DFT results

Within HSE06 (partly with r2SCAN force constants) + T-matrix and Boltzmann transport, a tin-on-carbon substitution in 3C-carborundum in F-43m, no. 216 (charge state +3, 3 unpaired electrons, free-carrier scattering neglected, defect concentration 1 × 10²⁰ cm⁻³, T = 300 K, RTA) (remark: the same calculation in r2SCAN missed its lab check on dopants that give free carriers; the defect's scattering is probably a little low; leaves out scattering by the defect's spin or reorientation; may not be converged in the phonon mesh; from a small supercell, whose images affect the defect strongly) is found to have an upper cutoff frequency for 50% of the cumulative phonon thermal conductivity of 4.4 THz and a phonon MFP at 50% thermal conductivity accumulation of 240 nm.